Computed values

gas-phase dissociative electron attachment e⁻ + AlH2(iBu) → AlH(iBu) + H⁻ by r2SCAN-D4//ωB97X-D3(BJ) (remark: not checked against measurements) → thermochemical onset at 0 K 2.72 eV
reaction ReS2(g) + e⁻ → ReS(g) + S⁻(g) by ωB97M-V//ωB97X-D3(BJ) (remark: not checked against measurements; a ground state's spin is unsure) → thermochemical onset at 0 K 2.87 eV
the gas-phase dissociative ionization e⁻ + BiBr3 → BiBr2⁺ + Br + 2 e⁻ by r2SCAN-D4//ωB97X-D3(BJ) (remark: not checked against measurements) → thermochemical onset at 0 K 10.70 eV
gas-phase electron–NiOF collision process yielding the NiF⁺ fragment ion, a neutral O atom and 2 free electrons by PBE0-D3(BJ)//ωB97X-D3(BJ) (remark: not checked against measurements) → thermochemical onset at 0 K 13.08 eV
the gas-phase dissociative ionization e⁻ + C2H5F → CH2FCH2⁺ (rearranged) + H + 2 e⁻, parent molecule: fluoroethane by r2SCAN-D4//ωB97X-D3(BJ) → thermochemical onset at 0 K 11.90 eV
the gas-phase ion-pair formation e⁻ + GeCl2(NH3) → GeCl(NH3)⁺ + Cl⁻ + e⁻ by r2SCAN-D4//ωB97X-D3(BJ) (remark: not checked against measurements) → thermochemical onset at 0 K 6.96 eV
gas-phase electron-impact dissociative ionization ZrF + e⁻ → F⁺ + Zr + 2e⁻ by ωB97M-V//ωB97X-D3(BJ) (remark: not checked against measurements; a ground state's spin is unsure; an atom's spin-orbit lowering may be too small) → thermochemical onset at 0 K 23.79 eV
gas-phase dissociative ionization e⁻ + Ga(allyl)3 → Ga(allyl)2⁺ + allyl + 2 e⁻ by r2SCAN-D4//ωB97X-D3(BJ) (remark: not checked against measurements) → thermochemical onset at 0 K 8.15 eV